Li3Sr2CaBi3 in P63/mcm, hexagonal | hybrid DFT (HSE06) | calculated minimum vertical gap between the valence and conduction bands: 1.23 eV
GeIr2O7 in C2/c | DFT (r2SCAN) | largest local moment: 0.31 Bohr magnetons | magnetisation μ0M: 0.00 T | magnitude of the spin polarisation of the Fermi-level density of states: 0.00 % | FM stabilisation energy against the most favourable competing order: -17 meV per magnetic atom
Mg8GeSi3O16 in Cm, monoclinic | DFT (r2SCAN) | ρ_calc: 3.69 g cm⁻³ | decomposition energy (negative if stable): 32 meV atom⁻¹ | cohesive energy of the solid: 5.67 eV atom⁻¹
InRuO4 in P21/c, monoclinic | DFT (r2SCAN) | cell volume per atom: 11.7 Å³/atom